{"compound": "a-SiO2 with 1.4 free OH/nm²", "system": "top Si atom (originally bonded to 4 O) carrying 1 hfac (the surface has 1 H on its O atoms), 1.45 nm² supercell", "method": "r²SCAN+rVV10", "remark": "a state may be metastable; another Si also takes a fifth neighbour, which the equation doesn't show; one patch of a glass that a learned potential made; the site is in a strained three-membered ring; the surface is metastable, as it has a lower form", "outward atomic displacement of Si [Å]": -0.38}
{"compound": "hydroxylated (-111) face of monoclinic-phase ZrO2 bearing 4.5 bridging OH groups per square nanometer", "system": "C atom (in C7H10NZr; bonded to 3 H and N) of the adsorbed product of the step O-Zr(C5H5)(NMe2)2* → O-Zr(C5H5)(NMeCH2)* + HNMe2 (earlier: ZrCp(NMe2)3 binds at O-H and loses NMe2 as HNMe2), surface concentration Γ = 0.75 nm⁻²", "method": "HSE06 ΔSCF on r²SCAN+rVV10 geometries", "remark": "not checked against measurements; the product may have lower forms", "C 1s binding energy shift with respect to C bound to 3 H and one N in gas-phase CpZr(NMe2)3 [eV]": -0.71}
{"compound": "4H-SiC(0001), with one H on each top Si atom, after replacing 3.1 H per nm² by I", "system": "0.98 nm² cell", "method": "r²SCAN+rVV10", "remark": "on the hexagonally stacked one of this polytype's two terraces", "pre-modification mean Bader charge of surface Si that becomes bonded to 1 added I [e]": 2.87, "mean Bader charge of surface Si bonded to 1 added I, after modification [e]": 2.72, "dbb(Si–C), mean over intact back bonds, before modification, surface Si bonded to 1 added I [Å]": 1.879, "dbb(Si–C), mean over intact back bonds, after modification, surface Si bonded to 1 added I [Å]": 1.873}
{"compound": "SiBrI3(ads) on Mo5Si3(110) with Si termination", "method": "detailed balance with unit sticking on rev-vdW-DF2", "remark": "this method missed its lab check on binding energies", "log10 of the rate constant for desorption in s⁻¹ at 200 °C": -9.2, "log10 of the rate constant for desorption in s⁻¹ at 300 °C": -4.5, "log10 of the rate constant for desorption in s⁻¹ at 400 °C": -1.3}